Computed values

transition-state theory on ωB97M(2)//PBE0-D3(BJ) gives the gas-phase reaction Bi(vinyl)3 → BiH(vinyl)2 + C2H2 (remark: not checked against measurements; a lower saddle may have been missed) a log10[k∞(200 °C)/s⁻¹] of -17.5, a log10[k∞(300 °C)/s⁻¹] of -11.8 and a log10[k∞(400 °C)/s⁻¹] of -7.9.

transition-state theory on r2SCAN-D4//PBE0-D3(BJ) gives the gas-phase reaction ZrCl3(NHEt) → ZrCl3(NH2) + C2H4 (remark: not checked against measurements) a log10[k∞(200 °C)/s⁻¹] of -18.3, a log10[k∞(300 °C)/s⁻¹] of -12.6 and a log10[k∞(400 °C)/s⁻¹] of -8.7.

transition-state theory on PBE0-D3(BJ) predicts that the gas-phase reaction GeH3(SiH3) → GeH2 + SiH4 (remark: not checked against measurements; the saddle lies below the separated products) has a log10[k∞(200 °C)/s⁻¹] of -2.8, a log10[k∞(300 °C)/s⁻¹] of 0.1 and a log10[k∞(400 °C)/s⁻¹] of 2.1.

transition-state theory on PBE0-D3(BJ) predicts that the gas-phase reaction V(NEtMe)4 → V(NHMe)(NEtMe)3 + C2H4 (remark: not checked against measurements) has a log10[k∞(200 °C)/s⁻¹] of -16.2, a log10[k∞(300 °C)/s⁻¹] of -11.1 and a log10[k∞(400 °C)/s⁻¹] of -7.4.

transition-state theory on ωB97M-V//PBE0-D3(BJ) gives the gas-phase reaction Hf(NEt2)(OMe)3 → Hf(NHEt)(OMe)3 + C2H4 (remark: not checked against measurements) a log10[k∞(200 °C)/s⁻¹] of -17.5, a log10[k∞(300 °C)/s⁻¹] of -12.1 and a log10[k∞(400 °C)/s⁻¹] of -8.3.

transition-state theory on ωB97M-V//PBE0-D3(BJ) gives the gas-phase reaction Ti(MeCp)(OtBu)3 → Ti(MeCp)(OH)(OtBu)2 + Me2C=CH2 (remark: not checked against measurements) a log10[k∞(200 °C)/s⁻¹] of -11.9, a log10[k∞(300 °C)/s⁻¹] of -7.4 and a log10[k∞(400 °C)/s⁻¹] of -4.3.

transition-state theory on ωB97M(2)//PBE0-D3(BJ) predicts that the gas-phase reaction Zn(NHtBu)2 → Zn(NH2)(NHtBu) + Me2C=CH2 (remark: not checked against measurements) has a log10[k∞(200 °C)/s⁻¹] of -17.1, a log10[k∞(300 °C)/s⁻¹] of -11.7 and a log10[k∞(400 °C)/s⁻¹] of -8.0.

transition-state theory on CCSD(T)//PBE0-D3(BJ) predicts that the gas-phase reaction GeMe3(OMe) → GeHMe3 + HCHO (remark: not checked against measurements) has a log10[k∞(200 °C)/s⁻¹] of -17.7, a log10[k∞(300 °C)/s⁻¹] of -12.4 and a log10[k∞(400 °C)/s⁻¹] of -8.6.

transition-state theory on ωB97M-V//PBE0-D3(BJ) gives the gas-phase reaction PH2(OMe) → PH + MeOH (remark: not checked against measurements; the products need a change of spin) a log10[k∞(200 °C)/s⁻¹] of -16.0, a log10[k∞(300 °C)/s⁻¹] of -10.8 and a log10[k∞(400 °C)/s⁻¹] of -7.1.

transition-state theory on ωB97M-V//PBE0-D3(BJ) gives the gas-phase reaction TaF4(OEt) → TaHF4 + MeCHO (remark: not checked against measurements; the saddle lies below the separated products) a log10[k∞(200 °C)/s⁻¹] of -7.5, a log10[k∞(300 °C)/s⁻¹] of -3.9 and a log10[k∞(400 °C)/s⁻¹] of -1.3.

transition-state theory on r2SCAN-D4//PBE0-D3(BJ) predicts that the gas-phase reaction SiH2(NEt2)2 → SiH2(NHEt)(NEt2) + C2H4 (remark: not checked against measurements) has a log10[k∞(200 °C)/s⁻¹] of -18.0, a log10[k∞(300 °C)/s⁻¹] of -12.5 and a log10[k∞(400 °C)/s⁻¹] of -8.7.

transition-state theory on ωB97M(2)//PBE0-D3(BJ) gives the gas-phase reaction ZrCp(OtBu)3 → ZrCp(OH)(OtBu)2 + Me2C=CH2 (remark: not checked against measurements) a log10[k∞(200 °C)/s⁻¹] of -15.0, a log10[k∞(300 °C)/s⁻¹] of -10.1 and a log10[k∞(400 °C)/s⁻¹] of -6.6.